C2CdSSc4 (P-6m2), cell parameters taken from MgSc4C2S by DFT (PBEsol) => calculated energy gap 0.00 eV
Cd6S5Se (C2/m) by DFT (PBEsol) => calculated energy gap 0.00 eV
BiInS6Sb2 (Cm) by PBEsol+D3(BJ) => calculated energy gap 0.57 eV
As4GeHg2Si (I-4), ε_[001] = -2%, uniaxial by DFT (PBEsol) (remark: without LO-TO splitting) => highest-frequency Γ mode without LO–TO splitting 366 cm⁻¹
BaBrLuO6 (P312) by r2SCAN meta-GGA => effective mass of electrons 0.66 m₀
W-Ru-Co-Ni compound WRuCoNi (Pmmm), under biaxial strain of +3% in the (001) plane, other dimensions fixed by OFR2 => net magnetization 0.23 μB/atom
barium thallium indium antimonide Ba4TlIn3Sb4 (Cm) by DFT (PBEsol) (remark: doubtful) => static dielectric constant ε_0 19.2
Sr5LaMg2Ag4 (I4/mmm) by r2SCAN meta-GGA => formation energy -0.17 eV per atom
TiP-type AsZr, input structure in space group P63/mmc by MS1 => formation energy -1.22 eV per atom
Ir-Pd-Zn compound Ir2PdZn4 (I4/mmm) by DFT (PBEsol) => elastic stiffness coefficient c33 255.1 GPa, elastic stiffness coefficient c44 104.0 GPa, VRH Poisson's ratio 0.313, polycrystalline longitudinal sound velocity 4.775 km s⁻¹, S-wave velocity of the polycrystalline material 2.493 km s⁻¹, θ_D from the mean sound velocity 337.9 K
palladium selenide PdSe2 (P21/c) by optB88-vdW => lowest optical phonon frequency at Γ (imaginary shown as negative) 58.82 cm⁻¹
Mg2S4SeZn3 (I-4m2) by PET-MAD-S 1.6 (machine-learned potential) => elastic stiffness coefficient c44 34.60 GPa, VRH Poisson's ratio 0.320, polycrystalline longitudinal sound velocity 5.353 km s⁻¹, S-wave velocity of the polycrystalline material 2.757 km s⁻¹, θ_D from the mean sound velocity 331.0 K
HfO8Si2Sn (C2/m) by DFT-LDA => effective mass of electrons 0.44 m₀
lanthanum copper telluride LaCuTe2 (Pmma) by DFT (PBEsol) => lowest optical phonon frequency at Γ (imaginary shown as negative) -38.48 cm⁻¹
barium iridium zinc oxide Ba2IrZnO6 (Fm-3m), at p = 6 GPa by MS-B86bl (remark: not the ground state) => V/N 13.1 A^3/atom
SrP3 (C2/m) by DFT-LDA (remark: doubtful: it includes the strain energy of another functional's geometry) => formation energy -0.69 eV per atom
Hg2SeTe (P3m1), on the lattice of Cd2SeTe by HISS+SOC (remark: doubtful: the k-mesh, or the interpolation on it, may be too coarse) => calculated energy gap 0.33 eV
In-Ga compound In3Ga (Pm-3m) by DFT (PBEsol) (remark: doubtful) => average Fermi velocity 11.20 10⁵ m/s
half-Heusler LiMgP (F-43m) by DFT (PBEsol) => V/N 17.7 A^3/atom
FePdP (P4/nmm) by PBEsol+DMFT => largest local d moment surviving at long times in the paramagnet 0.573 μ_B, largest unscreened (instantaneous) d-shell local moment 1.759 μ_B, quasiparticle mass renormalization 1.575
PtCoO2 (R-3m), -1.5% biaxial strain in the (10-10) plane by PET-OMat-S (machine-learned potential) => strain-induced change in total energy 7.537 meV per atom, mean in-plane stress (negative in compression) -7.801 GPa
Cd4Mg2SeTe5 (P3m1) by DFT (PBEsol) => lowest optical phonon frequency at Γ (imaginary shown as negative) 19.34 cm⁻¹, average lattice thermal conductivity at room temperature 3.565 W m-1 K-1, κ_L (⊥ c, 300 K) 3.948 W m-1 K-1, average lattice thermal conductivity of the isotopically pure crystal at room temperature 3.622 W m-1 K-1
MgScPdSn (F-43m) by DFT (PBEsol) => intraband plasma frequency ω_p (isotropic average) 4.955 eV, orientationally averaged ρλ figure of merit 14.39 10⁻¹⁶ Ω m², VRH Poisson's ratio 0.400
BBr2CsMgO3Zn (R3) by PBE0 => lowest optical phonon frequency at Γ (imaginary shown as negative) 33.10 cm⁻¹